First-principles data

## antipolar o-Hf0.5Zr0.5O2 (Pbca) with 6.25% Er cation substitution compensated by 1.56% vacancies on the O sublattice, 0 GPa, Hf15Zr15Er2O63 quasirandom supercell, single configuration
r2SCAN+rVV10 results
average QTAIM atomic charge of Er: 2.20 e
average QTAIM atomic charge of Hf: 2.73 e
average QTAIM atomic charge of Zr: 2.69 e
average QTAIM atomic charge of O: -1.36 e

## monoclinic (P21/c) HfO2 with Er on 6.25% of the cation sites and compensating vacancies on 1.56% of the O sites, clamped to the polar phase's (001) plane at -2% biaxial strain, in its own lowest orientation, one quasi-random Hf30Er2O63 cell
r2SCAN+rVV10 results
average QTAIM atomic charge of Er: 2.19 e
average QTAIM atomic charge of Hf: 2.71 e
average QTAIM atomic charge of O: -1.36 e

## polar orthorhombic (Pca21) ZrO2 with Er on 12.5% of the cation sites and compensating vacancies on 3.12% of the O sites, 0 GPa, Zr28Er4O62 quasirandom supercell, single configuration
r2SCAN+rVV10 results
remark: a more distorted form of the stress-free polar phase is lower
average QTAIM atomic charge of Er: 2.22 e
average QTAIM atomic charge of Zr: 2.68 e
average QTAIM atomic charge of O: -1.35 e

## antipolar o-ZrO2 (Pbca) with 6.25% Er cation substitution compensated by 1.56% vacancies on the O sublattice, 0 GPa, Zr30Er2O63 quasirandom supercell, single configuration
r2SCAN+rVV10 results
average QTAIM atomic charge of Er: 2.20 e
average QTAIM atomic charge of Zr: 2.69 e
average QTAIM atomic charge of O: -1.35 e